Calculated properties

Pb2SeTe [Cm] by HSE06 (remark: doubtful: it includes the strain energy of another functional's geometry) => formation enthalpy -0.48 eV atom⁻¹